DFT results

Crystal	Symmetry	Case	Functional	Remark	Result
rutile titanium dioxide	P42/mnm, #136	point defect Mg_Ti, defect formation energy minimized over growth conditions	r2SCAN with HSE06 band edges	further charges may be stable	E_form at the VBM (q = 0) 3.67 eV; E_form at the VBM (q = -2) 4.03 eV
Zn3V4(PO4)6	P-1	(001) surface, ending in O over V, O and P, from the bulk band edges	r2SCAN+U	-	ionisation energy 6.0 eV
Ag2MgSnS4	I-4	Sn on Mg's site, in the growth that favours it most	r2SCAN with HSE06 band edges	further charges may be stable	E_form at the VBM (q = +2) -0.85 eV; E_form at the VBM (q = +1) 0.07 eV; E_form at the VBM (q = 0) 1.22 eV
zinc beryllium selenide (Zn3BeSe4)	P-43m, #215	point defect V_Zn	r2SCAN with HSE06 band edges	further charges may be stable	ZPL position for electron capture by a center of charge -1 1.86 eV; relaxation energy for electron capture in charge state -1 0.37 eV; mean phonon energy ħω for electron capture at q = -1 32 meV; Huang–Rhys factor S (lower bound, electron capture, q = -1) 11.5; classical barrier for electron capture by multiphonon emission at a center of charge -1 1.49 eV; emission peak energy for radiative electron capture in charge state -1 1.49 eV
bismuth indium sulfide (Bi3In3S8)	R-3m, #166	(01-12)-oriented surface, top layer half a plane of Bi2S2, then S	r2SCAN+rVV10	-	shift of the outer S atoms toward the vacuum, relative to the slab midplane -0.13 angstrom; shift of the outer Bi atoms toward the vacuum, relative to the slab midplane -0.49 angstrom
2H-tungsten diselenide	-	point defect Co_i	HSE06	-	luminescence band width at 300 K for capture of a hole by the defect with charge 0 0.26 eV
diamond cubic silicon	Fd-3m, #227	point defect Ag_Si	HSE06	-	total magnetization for charge state q = 0 3 μ_B; total magnetization for charge state q = -2 1 μ_B
2H-MoS2	P63/mmc	interstitial Mo	DD-RSH-CAM	-	zero-phonon line energy E_ZPL for capture of a hole by the defect with charge +1 0.82 eV; Franck–Condon relaxation energy on hole trapping by the +1 charge state 0.05 eV; free-to-bound emission peak (radiative hole capture, initial q = +1) 0.77 eV; luminescence band width at 300 K for capture of a hole by the defect with charge +1 0.12 eV